DFT results

compound  case  theory  remark  Rh-Cl separation at the saddle point for the dissociating bond [Å]  q_Bader(ads) at the TS [e]  ZPVE correction to the forward barrier height [eV]
loss of one Cl atom from adsorbed RhCl(PF3)2 to the Rh(211) surface, leaving Rh(PF3)2* and Cl*, at a CH3 precoverage of 7.9 per nm²  1.78 nm² cell  rev-vdW-DF2  the barrier may be too high, as the path starts above the reactants' lowest state; the saddle has no imaginary mode on a rigid slab; the layer rearranges into a higher form than its reference, and a lower one may exist; the search may have missed a lower arrangement of the layer  3.21  -0.49  0.00